compound, case, functional, remark, result
amorphous HfO2 with 6.7 OH per nm², "reaction [C4H9S]* + ZrCp(NMe2)3 → NMe2* + [C4H9S]Zr(C5H5)(NMe2)2 (ZrCp(NMe2)3 = (cyclopentadienyl)tris(dimethylamido)zirconium) at a full inhibitor layer of butanethiol (bound by BuSH + OH* → C4H9S* + H2O; 3.3 per nm²), less one molecule per cell,, 1.19 nm² cell, gas at 10 Pa", transition-state theory on r²SCAN+rVV10, not checked against measurements; in the adsorbed product the ligand only bridges to the surface; no saddle was found; one patch of a glass that a learned potential made; the products lie above the transition state; with estimated vibrations, "log10 of the net rate per site in s⁻¹ at 150 °C, ignoring competing reactions -10.7; log10 of the net rate per site in s⁻¹ at 250 °C, ignoring competing reactions -8.1; log10 of the net rate per site in s⁻¹ at 350 °C, ignoring competing reactions -6.3"
"TiN(111), with a full layer of O in the places of the next N, and H on one O in three, carrying the product of O-H* + RuCpEt(CO)2 → O-RuEt(CO)2* + CpH", "reaction RuEt(CO)2* + H2 → RuH(CO)2* + C2H6, in-plane cell area 0.93 nm²", rev-vdW-DF2//r²SCAN+rVV10, not checked against measurements; the precursor's own reaction is doubtful, "reaction energy to the adsorbed products, relative to the separated reactants 0.89 eV; E(separated products) − E(separated reactants) 1.24 eV; gaseous product desorption energy 0.35 eV"